hexagonal intermetallic Ti6AgSn in P-6m2 by DFT-r2SCAN -> formation energy -0.12 eV/atom
TiVAl2 in I4/mmm by DFT-r2SCAN -> formation energy -0.38 eV/atom
Ti2GaAl5 in Pbam by DFT-r2SCAN -> formation energy -0.40 eV/atom
orthorhombic lanthanum nickel rhodium germanide La2NiRhGe4 in Amm2 by DFT-r2SCAN -> formation energy -0.87 eV/atom
orthorhombic intermetallic LaCoGa4 in Pmma by DFT-r2SCAN -> formation energy -0.48 eV/atom
trigonal H3BO3 in P3_2 by r2SCAN+rVV10 -> formation energy -1.63 eV/atom [experiment: H3BO3 (P-1): formation enthalpy = -1094 kJ/mol]
monoclinic niobium nickel sulfide Nb2NiS4 in C2/m by DFT-r2SCAN -> formation energy -1.05 eV/atom
trigonal barium bismuth nitride Ba9Bi3N2 in P-3m1 by r2SCAN+rVV10 -> formation energy -0.94 eV/atom
Rb2PdSnBr6 in Fm-3m by r2SCAN+rVV10 -> formation energy -1.18 eV/atom
monoclinic Pr2Nb2O7Cl2 in C2/m by DFT-r2SCAN -> formation energy -3.16 eV/atom
orthorhombic intermetallic AgZn14Ga in Amm2 by DFT-r2SCAN -> formation energy 0.02 eV/atom
hexagonal Ti3Se3S in P6_3/m by DFT-r2SCAN -> formation energy -1.47 eV/atom